Calculated properties

According to r2SCAN meta-GGA, carbon replacing aluminum paired with zinc replacing aluminum in α-Al2O3 in R-3c (charge +2, C1 symmetry, local vibrational mode: the 2nd highest of 3) has a fractional contribution of the defect's carbon atom to the kinetic energy of the mode of 0.75, a fractional contribution to the kinetic energy of the mode from one oxygen atom located 1.30 Å from the defect carbon of 0.11, a fractional contribution to the kinetic energy of the mode from one oxygen atom located 1.31 Å from the defect carbon of 0.10 and an inclination to the c axis of the motion of the carbon atom in the defect of 89 degrees.
According to r2SCAN meta-GGA, the nitrogen interstitial in monoclinic Ga2O3 (charge +2, C1 symmetry, local vibrational mode: the highest of 2, mainly a stretch of O-N) has a fractional contribution of the defect's nitrogen atom to the kinetic energy of the mode of 0.59, a fractional contribution to the kinetic energy of the mode from one oxygen atom located 1.30 Å from the defect nitrogen of 0.37 and a fractional contribution to the kinetic energy of the mode from one oxygen atom located 1.39 Å from the defect nitrogen of 0.04.
At the r2SCAN meta-GGA level, interstitial C in 4H-SiC in P63mc (4H polytype, charge -1, Cs symmetry, local vibrational mode: the highest of 4, mainly a stretch of C-C) shows an E_kin(atom)/E_kin(mode) for one C at 1.43 Å from the defect C of 0.55, a fractional contribution of the defect's carbon atom to the kinetic energy of the mode of 0.43 and an inclination to the c axis of the motion of the carbon atom in the defect of 42 degrees.
According to r2SCAN meta-GGA, carbon at a substitutional site paired with antimony at a substitutional site in c-Si (charge 0, C3v symmetry, local vibrational mode: the only one, 2-fold degenerate) has a fractional contribution of the defect's carbon atom to the kinetic energy of the mode of 0.80, a fraction of the mode's kinetic energy on a Si atom 1.94 Å from the defect's C atom (largest fraction among 3 such atoms) of 0.07, a fraction of the mode's kinetic energy on a Si atom 1.94 Å from the defect's C atom (2nd largest fraction among 3 such atoms) of 0.07 and a fraction of the mode's kinetic energy on a Si atom 1.94 Å from the defect's C atom (3rd largest fraction among 3 such atoms) of 0.06.
At the r2SCAN meta-GGA level, carbon replacing oxygen paired with yttrium replacing hafnium in baddeleyite-type HfO2 (charge +3, at a 3-fold site of O, C1 symmetry, local vibrational mode: the highest of 2, mainly a stretch of O-C) shows a fractional contribution of the defect's carbon atom to the kinetic energy of the mode of 0.68, a proportion of the vibrational mode's kinetic energy carried by an O neighbour 1.29 Å away from the C of the defect (greater share of 2 such neighbours) of 0.27 and a fractional contribution to the mode's kinetic energy from the smaller contributor of 2 oxygen atoms 1.29 Å from the defect's carbon of 0.04.
At the r2SCAN meta-GGA level, B on Si's site next to C on O's site in alpha-quartz SiO2 in P3221 (charge +1, C1 symmetry, local vibrational mode: the highest of 4, mainly a stretch of O-C) shows a fractional contribution of the defect's carbon atom to the kinetic energy of the mode of 0.52, a fractional contribution to the kinetic energy of the mode from one oxygen atom located 1.28 Å from the defect carbon of 0.38, a fractional contribution of the defect's boron atom to the kinetic energy of the mode of 0.06, a fractional contribution to the kinetic energy of the mode from one oxygen atom located 1.33 Å from the defect boron of 0.03 and an inclination to the c axis of the motion of the carbon atom in the defect of 49 degrees.
At the r2SCAN meta-GGA level, B on Ga's site next to interstitial H in wurtzite GaN in P63mc (charge +1, Cs symmetry, local vibrational mode: the 10th highest of 13, mostly of atoms other than the defect's H and B, in a phonon gap) shows a fraction of the mode's kinetic energy on an N atom 1.52 Å from the defect's B (largest fraction among 3 such atoms) of 0.47, a mode kinetic energy fraction on N at 1.52 Å from the defect B atom (2nd highest value among 3 such neighbors) of 0.23, a fractional contribution to the kinetic energy of the mode from one nitrogen atom located 1.01 Å from the defect hydrogen of 0.10 and a mode kinetic energy fraction on N at 1.52 Å from the defect B atom (3rd highest value among 3 such neighbors) of 0.04.
At the r2SCAN meta-GGA level, boron replacing silicon paired with the hydrogen interstitial in β-Si3N4 in P6_3/m (charge 0, C1 symmetry, local vibrational mode: the highest of 4, mainly a stretch of N-H) shows a fractional contribution of the defect's hydrogen atom to the kinetic energy of the mode of 0.94, a fractional contribution to the kinetic energy of the mode from one nitrogen atom located 1.01 Å from the defect hydrogen of 0.06 and an inclination to the c axis of the motion of the hydrogen atom in the defect of 35 degrees.